| Crystal | Symmetry | Case | Method | Lowest optical phonon frequency at Γ (imaginary shown as negative) [cm⁻¹] |
|---|---|---|---|---|
| Cs3SeO4F | P-43m, cubic | in the Cs3TeO4F lattice | DFT-r2SCAN | 25.55 |
| Zn4S3Te | R3m | - | PET-OMAD-S (machine-learned potential) | 39.74 |
| SiSe2F5 | C2/m, monoclinic | +2.25% shear, axes [100] and [010] | rVV10 | 50.09 |
| Mg3Hf3NiPd5 | Cmm2, orthorhombic | - | PET-MAD-S 1.6 (machine-learned potential) | 46.04 |